Calculated properties

1. beta-carborundum, defect pair of a substitutional O impurity at the C site and a vacancy on the Si sublattice, 3C polytype, charge 0, spin 1, about C3v symmetry, nucleus: C with 3 Si at 1.83 Å, with the most spin, mean of 3 alike: DD-PBE0 on HSE06 geometries A_iso(¹³C) 63.9 MHz, dipolar part of the ¹³C hyperfine interaction, (A∥ − A_iso)/2 22.7 MHz, spin-up minus spin-down electron count in the atom's Voronoi cell 0.521 electrons
2. amorphous oxide with a metal composition of In:Ga:Zn = 1:4:1, O atom (neighbours Ga at 1.84 Å (which has 4 O), Ga at 1.86 Å (4 O), Zn at 2.08 Å (5 O); 2.91 Å from the defect) at an O vacancy (charge +1; the missing O was bonded to 3 Ga and 1 Zn; nearest metals Ga at 1.7 Å, Ga at 2.0 Å, Ga at 2.4 Å, Zn at 2.6 Å and Ga at 3.6 Å): r2SCAN meta-GGA (remark: not checked against measurements; a learned potential made the glass; this form is never the stable one in HSE06) isotropic ¹⁷O hyperfine constant a_iso -28.3 MHz, ¹⁷O HFC tensor principal value of least magnitude -17.8 MHz, intermediate-magnitude principal value of the ¹⁷O hyperfine tensor -18.0 MHz, largest-magnitude principal component of the oxygen-17 hyperfine interaction -49.0 MHz
3. monoclinic hafnium(IV) oxide, defect pair of a substitutional N impurity at the O site and H at an interstitial site, charge +1, spin 1/2, on the O site with 3 Hf at a mean 2.08 Å, about C1 symmetry, nucleus: O with 3 Hf at 2.05 to 2.16 Å, 2.5 Å from the atom with the most spin: DD-PBE0 on HSE06 geometries (remark: this charge is never the stable one; the sign means little, as η is near 1) nuclear quadrupole coupling constant of ¹⁷O 0.99 MHz
4. cubic nickel (Fm-3m), H at an interstitial site, ferromagnetic host, a further low-energy position, hydrogen adjacent to 4 nickel atoms, 1.54 Å from the closest nickel site of the undistorted lattice: PBEsol on rescaled RPBE geometries (remark: not checked against measurements) relative energy (above RPBE's most stable site, which has H next to 6 Ni; without zero-point energy) 0.33 eV
5. a-Si3N4 slab terminated by NH2 (4.3 nm⁻²) and NH (4.3 nm⁻²), reaction [CH3O3S]* + HfCp(NMe2)3 → NMe2* + [CH3O3S]Hf(C5H5)(NMe2)2 (HfCp(NMe2)3 = (cyclopentadienyl)tris(dimethylamido)hafnium) at a full inhibitor layer of methanesulfonic acid (bound by MeSO3H + NH2* → CH3SO3* + NH3; 3.4 per nm²), less one molecule per cell,, in-plane cell area 1.16 nm², pressure of the gas 10 Pa: transition-state theory on ωB97M-V//r2SCAN+rVV10 (remark: not checked against measurements; a higher saddle may lie on the way; an unconfirmed saddle; its edge-sharing tetrahedra may be unusually reactive; one patch of a glass that a learned potential made; the slab has a lower form; with estimated vibrations) log10[k(250 °C)/s⁻¹] for the adsorbed precursor state reacting -18.8
6. the reaction Al(C2H5)2Cl* → Al(C2H5)Cl* + C2H5* on Al/Ir-terminated IrAl(110): rev-vdW-DF2 (remark: this method puts whole depositions too far uphill) reaction energy for separately adsorbed reactants and products -0.29 eV
7. gas-phase reaction AlH2(CH3O) → AlH(CH3O) + H: CCSD(T)//PBE0-D3(BJ) (remark: not checked against measurements) reaction enthalpy at 298 K 355.5 kJ/mol
8. the first transition state in the aqueous cleavage of the Al-O bond of Al(OH)2(H2O)-OSi(OH)3 (a cluster model of a silicate of Al) by H2O2 (keeping its O-O bond), 3 further explicit waters, etchant at 1 mol/L, a path on which the metal first binds the new group; at this point: Al-O forms: B3LYP-D4/C-PCM Al–O_LG distance (LG: leaving group) 1.734 angstrom, imaginary frequency (absolute value) 64 cm⁻¹, bond-forming Al–O distance 2.737 angstrom, forming bond–leaving group bond angle 82 deg
9. TiN (Fm-3m), randomly placed O atoms on N sites, 5.8 per 100 lattice sites, or 12% of the N sites: DFT (PBEsol) typical spacing from one oxygen atom to the closest other oxygen atom 2.94 angstrom, typical separation of O from its nearest N neighbour 2.95 angstrom, typical separation of O from its nearest Ti neighbour 2.12 angstrom, typical spacing from one nitrogen atom to the closest other nitrogen atom 2.96 angstrom, typical separation of N from its nearest Ti neighbour 2.05 angstrom, typical spacing from one titanium atom to the closest other titanium atom 2.90 angstrom
10. amorphous Si28B24N54C8H10 cell representing SiBCN with 8 at.% H, reaction Si-C + H2 → Si-H + H-C of one molecule with one Si-C bond, for one representative 1.9 Å Si–C bond, attacked Si coordinated by 2 N and 2 C, leaving C by 2 B and 2 Si, at 95°, 115° and 130° to the breaking bond: r2SCAN+rVV10 (remark: barely checked against measurements; the glass is a bond-switching model; other bonds change too; this glass's gap and easiest reactions may be those of defects; probably about 0.2 eV too low, to judge by coupled cluster on molecules) E_TS (vs. free gas + empty glass) 2.94 eV, transition-state energy above the molecule's lowest state beside the bond 0.84 eV
11. O at the Σ9 (114)[1-10] symmetric tilt grain boundary in bcc Mo, interstitial segregant, 1.19 atoms/nm² of boundary: r2SCAN meta-GGA minimum O-Mo distance 2.06 angstrom, Bader-analysis charge state of the oxygen solute (negative = electrons gained) -1.24 e, increase in normal expansion over the pure, solute-free grain boundary 0.07 angstrom
12. cubic ordered Ga0.25Al0.75P (P-43m), substitutional Bi impurity at the P site, atomically ordered alloy, each species in equilibrium with its pure elemental phase: r2SCAN with HSE06 band edges (remark: not checked against measurements) energy of defect formation with the Fermi level at the gap centre 2.19 eV, lowest-formation-energy charge state at midgap 0.00 e
13. AlFI3* ⟶ AlFI2* + I* at the Al-terminated (110) facet of γ-phase TiAl: optB88-vdW//rev-vdW-DF2 (remark: the same calculation in rev-vdW-DF2 missed its lab check) energy barrier for the surface reaction from the adsorbed initial state 0.50 eV
14. CHCCHCHCHCHO(a) → CHCCHCCHCHO(a) + H(a) on the Ru(0001) facet: rev-vdW-DF2 (remark: this method missed its lab check) energy barrier for the surface reaction from the adsorbed initial state 0.37 eV
15. solid Zr(C13H14)(OMe)(Me) (C13H14 has SMILES CC(C)(c1ccc[cH-]1)c1ccc[cH-]1), P21/c phase, molecular solid, 4 formula units in each primitive cell: PBE0-D4//rev-vdW-DF2 (remark: the same calculation in rev-vdW-DF2 missed its lab check on differences between like compounds) vibrationless sublimation energy Δ_subE at 0 K 92.4 kJ/mol, approximate solid-to-gas enthalpy change at 298 K (static energy change − 2RT) 87.5 kJ/mol, change in D4 dispersion energy on sublimation (static, gas minus crystal) 97.6 kJ/mol
16. t-phase HfO2 (P42/nmc) with 6.25% Lu (cation-site basis) and 1.56% compensating O vacancies (O-site basis), fully relaxed Hf30Lu2O63 supercell, one special quasi-random structure: r2SCAN+rVV10 (remark: not checked against measurements) bulk modulus K (VRH) 205 GPa, Hill average of the shear modulus, μ_H 67 GPa
17. bare Pt(111), reaction EtOH → C2H5O* + H* (by C-H scission; EtOH = ethanol), 1.07 nm² cell: RPBE//r2SCAN+rVV10 (remark: not checked against measurements; its electronic state is in doubt) reaction energy to the adsorbed products relative to the separated reactants (annealed surface) 0.01 eV
18. MgO (Fm-3m), F on O's site next to interstitial H, in its lowest form at each charge: DD-r2SCAN (remark: the pair may not be bound; not checked against measurements) relaxation volume in charge state +2 with the Fermi level at the valence band maximum 7.6 Å^3, relaxation volume in charge state +2 with the Fermi level at the conduction band minimum 28.4 Å^3, minimum dE_f/dε over defect orientations for biaxial tensile strain in the (001) plane, q = +2, E_F at the VBM -124 meV/%, maximum dE_f/dε over defect orientations for biaxial tensile strain in the (001) plane, q = +2, E_F at the VBM -119 meV/%, dE_f/dε for uniaxial stress ∥ [110] (ε > 0 in tension, q = +2, E_F = E_VBM, min. over orientations) -78 meV/%, maximum strain derivative of the defect formation energy over orientations, uniaxial tension along [110], charge state +2, Fermi level at the VBM -36 meV/%
19. an antiparallel bilayer of HfS2 sliding from AbC AcB to AbC BaC stacking, under a vertical pressure of 2 GPa, sites lettered from the bottom, anions in capitals: rev-vdW-DF2 (remark: the same calculation in r2SCAN+rVV10 missed its lab check; sensitive to the choice of valence shells) Frenkel–Kontorova soliton width for a shear wall 3.44 nm
20. anatase TiO2(101) with 1.7 HF per nm² adsorbed on the clean surface, 1.16 nm² supercell: HSE06//r2SCAN+rVV10 highest occupied state of the slab relative to the vacuum level -8.57 eV, LUMO energy of the slab with respect to the vacuum level -4.68 eV
21. fluorine-on-oxygen substitutional defect in amorphous indium-gallium-zinc oxide (In:Ga:Zn molar ratio of 4:2:3), charge +1, as a fluoride ion, with F bonded to In at 2.10 Å, In at 2.23 Å, Zn at 2.31 Å: r2SCAN meta-GGA (remark: a learned potential made the glass) maximum harmonic wavenumber ν̃_max of the defect atoms, host held fixed 449 cm⁻¹, Bader charge on that F atom -0.80 e
22. amorphous InGaZnO4, O atom (bonded to 2 In and 2 Ga; 3.44 Å from the defect) at interstitial H (charge -1; as a hydroxyl; nearest metals In at 2.6 Å, Zn at 2.6 Å, Ga at 2.7 Å, Ga at 2.8 Å and In at 3.0 Å): r2SCAN meta-GGA (remark: not checked against measurements; a learned potential made the glass; metals trap two of the electrons, and in HSE06 such forms are almost never as stable as charge +1; includes a lasting rearrangement of the glass; without the cell's charged background, about 0.2 eV higher per unit of positive charge; with the core hole its sign may differ) initial-state O 1s core-level shift (CLS) from the mean O binding energy in the defect-free film 0.02 eV, initial-state O 1s core-level shift (CLS) from the same atom's binding energy in the pristine structure 0.05 eV
23. Na_i in amorphous LaAlO3, q = +1 e, Fermi level in mid-gap, arithmetic mean over the global-minimum sites of the cells: r2SCAN+rVV10 on r2SCAN geometries (remark: not checked against measurements; a learned potential made the glass) solution energy with bulk sodium as the reference state -1.19 eV, solution energy relative to a free Na atom -2.33 eV
24. hydrogenated silicon nitride glass (SiN:H, H atomic fraction 20%) represented by Si44N62H26, reaction Si-H + HBr → Si-Br + H2 of one molecule with one Si-H bond, at one 1.48 Å bond picked as typical, with the attacked Si bonded to 2 H and 2 N, and the leaving H to 1 Si, with the molecule beside it, before it reacts: r2SCAN+rVV10 (remark: the glass is a bond-switching model) atoms-in-molecules (AIM) charge on the Si undergoing attack 2.89 e, net Bader charge on the departing H -0.62 e, Bader charge of the molecule-derived Br -0.28 e, partial charge (Bader) on the transferred H 0.21 e
25. one iridium atom on free-standing monolayer 1H-MoTe2 with oxygen in place of one tellurium of the upper face: rev-vdW-DF2 on r2SCAN+rVV10 geometries (remark: the same calculation in r2SCAN+rVV10 missed its lab check; may not be converged) energy of the transition state for crossing the sheet, with the free atom as zero -3.61 eV, transition-state energy of through-layer migration, adatom on the pristine layer as reference 0.05 eV
26. gas-phase dissociative electron attachment e⁻ + InMe(dmae) → In(dmae) + CH3⁻, dmae: 2-dimethylaminoethoxo: B2GP-PLYP-D3(BJ)//ωB97X-D3(BJ) (remark: not checked against measurements) thermochemical onset at 0 K 0.71 eV
27. the gas-phase dissociation Ru(CO)4⁺ → Ru(CO)3⁺ + CO: ωB97M-V//ωB97X-D3(BJ) (remark: not checked against measurements; unsure, as CCSD(T) disagrees) ΔE of dissociation at 0 K 1.63 eV
28. one H2 molecule on free-standing pristine monolayer 1H-MoSe2, in its physisorption well: r2SCAN+rVV10 theoretical HOMO–LUMO gap at the Γ point in a periodic sheet of 81 atoms 1.56 eV
29. Si0.5Ge0.5(100)(2×1) with one Cl per dimer atom, etch step (*Ge)GeCl3 → *GeCl + GeCl2(g) (GeCl2 leaving; once the site has reacted with 2 Cl2), site where one germanium atom initially binds three chlorine atoms at 2.17, 2.17 and 2.18 Å and a second germanium at 2.57 Å, in-plane cell area 1.22 nm²: r2SCAN+rVV10 (remark: includes the strain of a crowded layer; one random arrangement of the alloy) bond length of the newly formed Ge–Cl bond in the product state 2.28 angstrom
30. tetragonal Ru2Al3 (I4/mmm), Cl bound to the Al vacancy, most favorable of the nonequivalent Al sites, Cl surrounded by 4 Ru and 5 Al, counting the cost of creating the vacancy, chemical potentials of Cl from gaseous Cl2 and of Al from its elemental phase: r2SCAN meta-GGA (remark: not checked against measurements) E_sol (no ZPE) 2.95 eV, zero-point-corrected energy of solution ΔE_sol 2.99 eV
31. clean W(110) surface, bis(ethylbenzene)molybdenum adsorbed on a full inhibitor layer of bis(dimethylamino)dimethylsilane (bound by SiMe2(NMe2)2 → SiC4H12N* + C2H6N*; 1.3 per nm²), less one molecule per cell,, in-plane cell area 1.48 nm², pressure of the gas 10 Pa: transition-state theory on rev-vdW-DF2//r2SCAN+rVV10 (remark: not checked against measurements; a structure isn't fully relaxed; crowded by its periodic images; with estimated vibrations) log10 of the equilibrium site occupancy (fraction of sites) by the intact molecule at 250 °C, neglecting reactions 0.0
32. oxygen vacancy near the interface between a HfO2/SiO2 stack and Si0.75Ge0.25(001) strained to the silicon lattice, 2.6 Å into the amorphous SiO2 from interface 1, the upper (001) face of Si0.75Ge0.25 against SiO2, total charge 0, reaction: among the atoms of Si-Si + H2, a step that breaks H-H and forms Hf-O, Si-H and Si-H: RPBE (remark: one path at one site in one model; a more direct path may be much lower; not checked against measurements) E_a,rev 3.62 eV